{"formula": "a free-standing (111) film of 2 cation layers cut from polar orthorhombic (Pca21) HfO2", "case": "polar axis c, in-plane lattice relaxed, with areas as cut, bare, faces named by its polarization as cut", "xc": "r2SCAN+rVV10", "remark": "not checked against measurements; the film left that phase as it relaxed, and what it became depends on the search; the k-mesh can miss a band edge", "ionization energy I at the face with positive polarization charge [eV]": 7.54, "E_vac − E_VBM at the negative polar surface [eV]": 7.54, "P+ surface electron affinity [eV]": 2.60, "electron affinity χ of the negatively poled surface [eV]": 2.60, "calculated E_gap (counting any surface states) [eV]": 4.9}
{"formula": "gas-phase reaction Si(nPr)(NMe2)3 → SiH(NMe2)3 + propene", "xc": "transition-state theory on CCSD(T)//PBE0-D3(BJ)", "remark": "not checked against measurements", "log10 of the HPL rate constant k∞ in s⁻¹ at 200 °C": -25.4, "log10 of the HPL rate constant k∞ in s⁻¹ at 300 °C": -18.7, "log10 of the HPL rate constant k∞ in s⁻¹ at 400 °C": -14.0}
{"formula": "4H-SiC", "sg": "P63mc", "case": "F on C's site next to a vacancy of Si, 4H polytype, charge +1, spin 1, on the hexagonal site of Si and the quasi-cubic site of C, about Cs symmetry, nucleus: Si with 4 C at 1.83 to 1.90 Å, 1.83 Å from the atom with the most spin, mean of 2 alike, the lower in isotropic coupling's size of 2 such", "xc": "HSE06", "Voronoi spin population of the atom [electrons]": 0.011, "Ns↑ − Ns↓ in the atom's PAW sphere [electrons]": -0.002, "l = 1 component of the spin population in the atom's PAW sphere [electrons]": -0.004, "d contribution to the site's PAW-sphere spin magnetisation [electrons]": 0.009}
{"formula": "thermal ALD of WSi2 on Si-terminated tetragonal WSi2(112) from WO2Cl2, then SiH3N(CH3)2", "case": "doses: 10 Pa for 2 s then 100 Pa for 10 s, with 5 s purges", "xc": "a mean-field microkinetic model on RPBE//rev-vdW-DF2 (worse than guessing on published processes)", "remark": "this model missed its lab check; some by-products' volatility is assumed; saturation is unsure, as dense layers rebuild the surface; no growth of WSi2, with solid SiO2 favoured; that may be false, as this functional puts deposition too far uphill; not yet steady", "net Si growth per cycle at 100 °C [atoms/nm²]": 0.00, "net W growth per cycle at 100 °C [atoms/nm²]": 0.0085, "net Si growth per cycle at 200 °C [atoms/nm²]": 0.0097, "net W growth per cycle at 200 °C [atoms/nm²]": 0.00, "net Si growth per cycle at 300 °C [atoms/nm²]": 0.030, "net W growth per cycle at 300 °C [atoms/nm²]": 0.015}
{"formula": "Si(100)-(2×1), with one NH2 and one H on each dimer, and every NH2 on the same side of the row", "case": "reaction NH2* + aniline → NHPh* + NH3 (surface group's replacement), 1.18 nm² cell", "xc": "rev-vdW-DF2//r2SCAN+rVV10", "remark": "not checked against measurements", "activation energy from the adsorbed state [eV]": 1.30, "ETS relative to the separated reactants [eV]": 0.69, "reverse activation energy relative to the adsorbed products [eV]": 1.26, "overall barrier Eb (biggest climb from any state to a downstream state, up to and including desorption) [eV]": 1.30}
{"formula": "(001)-oriented anatase TiO₂ after surface hydroxylation (4.7 × 10¹⁴ terminal OH groups/cm²)", "case": "surface O atom (bonded to H and Ti, and to In of the adsorbate; donating an H bond to O; level with the adsorbate-free surface's top heavy atom) beside the adsorbed product of the step O-H* + InMe3 → O-InMe2* + CH4, 0.78 nm⁻² coverage", "xc": "r2SCAN on r2SCAN+rVV10 geometries", "remark": "the real surface's full reconstruction is left out; the product may have lower forms", "ground-state Bader charge of O [e]": -1.27, "final-state Bader charge of O, including the core-hole charge [e]": -0.85}
{"formula": "interstitial C at the coincidence interface of tetragonal MoSi₂(110) with Ti-terminated TiN(111)", "case": "areal solute density 1/0.71 nm⁻², commensurate 4:9 surface cells, θ = 0.1°, ε(TiN) = 0.9%, 0.6%", "xc": "r²SCAN", "remark": "not checked against measurements; an idealized interface, with no sites tried inside the TiN", "segregation energy at the most stable site, relative to an interstitial site in bulk MoSi₂ (negative = favourable) [eV]": -3.80}
{"formula": "CH₃CHCH* → CH₃CCH* + H* on the Mo/Si-terminated (110) surface of tetragonal MoSi₂", "xc": "rev-vdW-DF2", "remark": "this method missed its lab check", "forward activation barrier from the adsorbed reactant [eV]": 0.25}